Computed values

We ran PBE+D3(BJ) on trigonal Ga4In4SSe7 (P3m1) and found that its E_form is -0.53 eV atom⁻¹.
We ran DFT-LDA on trigonal Hf3TaSe2Te6 (P3m1) (remark: doubtful: it includes the strain energy of another functional's geometry) and found that its E_form is -0.67 eV atom⁻¹.
When LiCu2SbI6 (P4/m) is calculated with DFT (PBE), the E_form is -0.10 eV atom⁻¹.
We ran PBE+U on cubic Cr4ZnCoO8 (F-43m) and found that its E_form is -2.20 eV atom⁻¹.
When monoclinic Al3Ga2Sc2N7 (Cm) is calculated with PW91 (remark: doubtful: it includes the strain energy of another functional's geometry), the E_form is -1.23 eV atom⁻¹.
We ran DFT (PBEsol) on CsLiPb2Cl6 (P4/mmm) (remark: doubtful: it includes the strain energy of another functional's geometry) and found that its E_form is -1.31 eV atom⁻¹.
When tetragonal Mn2GdGe2 (I4/mmm) is calculated with DFT (PBE), the E_form is -0.48 eV atom⁻¹.
When SnSSe (P3m1) (P3m1 order with 10% unlike pairs) is calculated with rev-vdW-DF2, the E_form is -0.42 eV atom⁻¹.
When rhombohedral ZrHf6C7 (R-3m) is calculated with DFT (PBE), the E_form is -1.00 eV atom⁻¹.
We ran MACE-MPA-0+D3(BJ) (machine-learned potential) on rhombohedral ZnCaO2 (R3m) and found that its E_form is -2.22 eV atom⁻¹.
When tetragonal ZnCdMg2O4 (P4/mmm) is calculated with WC (remark: doubtful: it includes the strain energy of another functional's geometry), the E_form is -1.88 eV atom⁻¹.
When SiO2 (α-quartz, P3121) is measured, the formation enthalpy is -910.4 kJ/mol (single crystal, 298 K). We ran r2SCAN meta-GGA on SiO2 (P1) and found that its E_form is -2.97 eV atom⁻¹.
We ran r2SCAN+D3(BJ) on rhombohedral Mg2SbI (R3m) and found that its E_form is -0.65 eV atom⁻¹.
When hexagonal ZrBaTe3 (P6_3/mmc) is calculated with DFT (PBE), the E_form is -1.17 eV atom⁻¹.
When trigonal CrMoW2N4 (P-3m1) is calculated with r2SCAN meta-GGA (remark: doubtful), the E_form is -0.45 eV atom⁻¹.
We ran PET-OMat-S (machine-learned potential) on In3Ga4AlSb8 (Pm) and found that its E_form is -0.12 eV atom⁻¹.
We ran DFT-LDA on AuCu3-type ScIn3 (Pm-3m) (remark: doubtful: it includes the strain energy of another functional's geometry) and found that its E_form is -0.37 eV atom⁻¹.
When monoclinic PbGaIn10 (C2) is calculated with PET-OMAD-S (machine-learned potential), the E_form is 0.03 eV atom⁻¹.
We ran PET-OMat-S (machine-learned potential) on monoclinic NiPdTi2Si4 (Pm) and found that its E_form is -0.44 eV atom⁻¹.
When hexagonal Cd5Pt5Sr2 (P-6m2) is calculated with r2SCAN meta-GGA (remark: doubtful: it includes the strain energy of another functional's geometry), the E_form is -0.54 eV atom⁻¹.
We ran DFT (PBE) on orthorhombic InNi2Sb (Pmma) and found that its E_form is -0.20 eV atom⁻¹.
We ran DFT-LDA on Hf3ZrC3O (Pmmm) (remark: doubtful: it includes the strain energy of another functional's geometry) and found that its E_form is -1.61 eV atom⁻¹.
When hexagonal Mo3TaS8 (P-6m2) is calculated with DFT-LDA (remark: doubtful: it includes the strain energy of another functional's geometry), the E_form is -1.11 eV atom⁻¹.
We ran MACE-MPA-0 (machine-learned potential) on tetragonal TiZnCu2S4 (I-4) and found that its E_form is -0.75 eV atom⁻¹.
When L12 Pd3La (Pm-3m) is calculated with DFT (PBE), the E_form is -0.80 eV atom⁻¹.
When CaTaB4C4 (P4/m) is calculated with DFT (PBE) (remark: doubtful: it includes the strain energy of another functional's geometry), the E_form is -0.12 eV atom⁻¹.
When tetragonal AlCuO2 (P4/mmm) is calculated with r2SCAN+D3(BJ) (remark: doubtful: it includes the strain energy of another functional's geometry), the E_form is -1.45 eV atom⁻¹.
We ran DFT (PBEsol) on tetragonal Cd2Pb2Se2TeS (P4/mmm) and found that its E_form is -0.38 eV atom⁻¹.
When orthorhombic SnZnPAs (I2_12_12_1) is calculated with DFT (PBEsol), the E_form is -0.17 eV atom⁻¹.
We ran DFT (PBEsol) on monoclinic Ga4B2N3Sb3 (Cm) and found that its E_form is 0.03 eV atom⁻¹.
We ran DFT (PBE) on hexagonal Al3Zr10Sb3 (P-62m) and found that its E_form is -0.58 eV atom⁻¹.
We ran r2SCAN+D3(BJ) on monoclinic Al2ScBiO6 (P2_1/c) (remark: doubtful: it includes the strain energy of another functional's geometry) and found that its E_form is -2.74 eV atom⁻¹.